First-principles data

## a-InGaZnO₄ with an OH site density of 6.9 sites/nm², reaction Mo(CO)6 → Mo(CO)5* + CO, in-plane cell area 1.16 nm², pressure of the gas 10 Pa
transition-state theory on rev-vdW-DF2//r2SCAN+rVV10 results
remark: this method missed its lab check on sticking probabilities; one patch of a glass that a learned potential made; the slab has a lower form
log10 of the site-normalized net reaction rate in s⁻¹ at 150 °C, with competing channels neglected: -7.6
log10 of the site-normalized net reaction rate in s⁻¹ at 250 °C, with competing channels neglected: -6.2
log10 of the site-normalized net reaction rate in s⁻¹ at 350 °C, with competing channels neglected: -5.2
log10 of the site-normalized net reaction rate in s⁻¹ at 450 °C, with competing channels neglected: -4.5